Simulation summary

amorphous Ga-Zn oxide (Ga:Zn = 1:5), metal with a share of the trapped electrons at an O vacancy holding one H (charge -1; with two electrons trapped on metals); LAK ΔSCF on r2SCAN geometries (remark: not checked against measurements; a learned potential made the glass; some sites may ionize in a larger cell; most sites are probably less stable than at charge +1); Ga 2p binding energy shift scatter (1σ, 14 sites where the selected atom is Ga): 0.24 eV
amorphous indium gallium zinc oxide with an atomic ratio of In:Ga:Zn = 2:1:1, nearest metal to an H on metal at an O vacancy holding one H (charge -1; with two electrons trapped on metals); r2SCAN ΔSCF (remark: not checked against measurements; a learned potential made the glass; most sites may ionize in a larger cell; some sites aren't minima in HSE06; some sites include a lasting rearrangement of the glass; most sites are probably less stable than at charge +1); Ga 2p binding energy shift scatter (1σ, 10 sites where the selected atom is Ga): 0.34 eV
low-density a-InGaZnO₄ (ρ = 5.24 g/cm³), metal atom (of those within 4 Å) whose 1s level changes most at an O vacancy (charge +2); HSE06 ΔSCF on r2SCAN geometries (remark: not checked against measurements; a learned potential made the glass; some sites include a lasting rearrangement of the glass); Ga 2p binding energy shift scatter (1σ, 8 sites where the selected atom is Ga): 0.77 eV
a-GaZnO (Ga:Zn = 2:1), metal atom (of those within 4 Å) whose 1s level changes most at interstitial H (charge +1); LAK ΔSCF on r2SCAN geometries (remark: not checked against measurements; a learned potential made the glass; some sites include a lasting rearrangement of the glass); Ga 2p binding energy shift scatter (1σ, 19 sites where the selected atom is Ga): 0.33 eV; Zn 2p binding energy shift scatter (1σ, 13 sites where the selected atom is Zn): 0.34 eV